DFT results

Q: What does HSE06 give for beta-MnS (No. 216)?
A: The calculated band gap is 3.32 eV.

Task: estimate the r2SCAN+rVV10 result for monoclinic GaZnCuTe3 (No. 8).
Answer: bulk modulus 55 GPa